Calculated properties

Compound & Symmetry & System & Functional & Volume [Å³ per atom] \\
\hline
NbMoRu₂ & P4/mmm, #123 & -0.75% (100) biaxial strain & MS2 & 15.0 \\